Simulation summary

- freestanding (010)-oriented monoclinic Hf0.5Zr0.5O2 (P21/c) thin film with a thickness of 6 cation layers, hafnium and zirconium occupying alternate planes, 1 NH3 added to each face of the 27 Å² cell: LDA on r2SCAN+rVV10 geometries (remark: not checked against measurements) surface energy per unit area (mean of both faces, relative to the crystal and free NH3 at 0 K) 0.89 J/m², relative energy (references: bulk monoclinic P21/c and free NH3, 0 K) 245.1 meV per cation, energy of adsorption on the initially bare film, per NH3 (negative when energetically favoured) -1.261 eV
- otherwise hydrogen-covered germanium (110) face, band of the umbrella of SiH3 bonded to Ge (one mode per cell) at the reacting site before the step SiH3* → SiH* + H2(g) (at two bonded surface atoms (Ge-SiH3 and Ge-H)), cell area 1.4 nm²: r2SCAN+rVV10 harmonic vibrational wavenumber ν̃ 857 cm-1, harmonic frequency ω of the deuterated analog (D for H) 634 cm-1
- Co (P63/mmc), randomly placed P atoms on Co sites, 3.1 per 100 lattice sites, begun with parallel moments, atoms at rest, averaged over directions, two spin channels in parallel: r2SCAN + Kubo-Greenwood on PBEsol geometries (remark: not checked against measurements; spin mixing could raise it; this functional tends to overestimate metals' moments) electrical resistivity in the T → 0 limit 33.2 μΩ·cm, specific residual resistivity of the defects ρ0/c 11 μΩ cm per % of sites
- non-crystalline In–Ga–Zn oxide with [In]:[Ga]:[Zn] = 1:1:2, O atom (bonded to 2 In and 1 Ga; 3.72 Å from the defect) at interstitial H (charge -1; as a hydroxyl; nearest metals Zn at 2.3 Å, Zn at 2.4 Å, In at 2.5 Å, Ga at 2.6 Å and Ga at 2.8 Å): HSE06 on r2SCAN geometries (remark: such values missed their lab check; a learned potential made the glass; it may ionize in a larger cell; metals trap two of the electrons, and in HSE06 such forms are almost never as stable as charge +1) ¹⁷O quadrupolar coupling constant C_Q 5.50 MHz
- gas-phase ion-pair formation e⁻ + CuCp(CO) → Cu(CO)⁺ + Cp⁻ + e⁻: B2GP-PLYP-D3(BJ)//ωB97X-D3(BJ) (remark: not checked against measurements) 0 K thermochemical threshold energy 8.83 eV
- clean W(110), reaction HfCl4 → HfCl3* + Cl* at a full inhibitor layer of dichlorodimethylsilane (bound by SiMe2Cl2 → SiC2H6* + 2 Cl*; 2.0 per nm²), less one molecule per cell,, 1.48 nm² surface unit cell, gas-phase pressure of 10 Pa: transition-state theory on rev-vdW-DF2//r2SCAN+rVV10 (remark: not checked against measurements; from a constrained structure, not a true saddle; the inhibitors move aside, over an unknown barrier; the product can fall back, so it assumes a further step that takes 1 s; with estimated vibrations) lg(r_net / s⁻¹) per site, competing pathways excluded, T = 150 °C -1.8, lg(r_net / s⁻¹) per site, competing pathways excluded, T = 250 °C -1.3, lg(r_net / s⁻¹) per site, competing pathways excluded, T = 350 °C -1.0
- freestanding (001)-oriented HfO2 thin film 8 cation layers thick, cut from the ferroelectric orthorhombic Pca2_1 phase, c as polar axis, F⁻ bound to the positive polar surface and F on O sites of the negative one, areal density 1 per 26 Å² each: one-shot HSE06 on r2SCAN+rVV10 orbitals and geometries (remark: not checked against measurements) surface energy per unit area (mean of both faces, relative to the crystal and free HF and H2O at 0 K) 1.08 J/m², E − E_ref (ref.: bulk monoclinic P21/c with isolated HF and H2O at 0 K) 293.5 meV per cation, E_rel of the parent crystal (reference: bulk monoclinic P21/c) 71.9 meV per cation
- gaseous (cyclopentadienyl)tris(dimethylamido)titanium (TiCp(NMe2)3), C atom (bonded to H, 2 C and Ti; one of 5 alike), isolated molecular species: r2SCAN+rVV10 C-H bond distance 1.08 Å, minimum C–C bond length 1.41 Å, maximum bond distance r_max(C–C) 1.42 Å, C-Ti bond distance 2.41 Å
- amorphous InGaZnO4, Ga atom (bonded to 4 O at 1.82 to 1.88 Å), no defects, quench #6: r2SCAN with semicore states (remark: such values missed their lab check; a learned potential made the glass; the sign means little, as η is near 1) quadrupole interaction constant C_Q of the ⁷¹Ga nucleus 14.5 MHz
- SiHBr3 adsorbed on Si-terminated TiSi2(111) (Strukturbericht C54): RPBE//rev-vdW-DF2 (remark: the same calculation in rev-vdW-DF2 missed its lab check; some starts fell apart, so it may be short-lived) binding energy to the surface (negative if bound) 0.25 eV, energy of formation from HBr(g), SiH4(g) and H2(g) -1.80 eV
- O solute at the Σ13(431)[-111] symmetric tilt grain boundary of fcc Cu, solute coverage 1.02 atoms/nm²: GGA-PBEsol (remark: the same calculation in r2SCAN missed its lab check) min. E_seg, E(most stable segregation site) − E(most stable site in bulk Cu) -1.24 eV
- polar Pca2₁ HfO2 containing Sr on 3.12% of cation sites together with compensating O-site vacancies on 1.56% of O sites, single-domain (001) epitaxial film at -2% in-plane biaxial strain, single Hf31SrO63 SQS, 1 ∥ long axis, 3 ∥ polarization defined relative to the fluorite phase: GGA-PBEsol (remark: not checked against measurements) e33 piezoelectric coefficient -0.80 C/m2, e31 piezoelectric coefficient -0.79 C/m2, e32 piezoelectric coefficient -1.52 C/m2, e15 piezoelectric coefficient -0.03 C/m2, e24 piezoelectric coefficient 0.72 C/m2